Computed values

- Mo4S5Se3 (space group P3m1), neutral S vacancy (site 4 of 5), 36-atom cell, from the pure elements: SevenNet-0+D3(BJ) (machine-learned potential) formation energy 3.2 eV
- Na3AgIn2 (space group #227), Pb_In defect, 1/8 substitution: PBEsol density of states within about 0.4 eV of the Fermi level 0.343 states/eV per atom